crystal	system	method	remark	min E_seg vs. substitutional solute in bulk Al3Sc (E_seg < 0: segregation favored) [eV]
Mo substituting for Sc at the Σ11 (113)[1-10] symmetric tilt grain boundary in L12 Al3Sc	one solute atom per 1.11 nm²	GGA-PBEsol	not checked against measurements	-0.76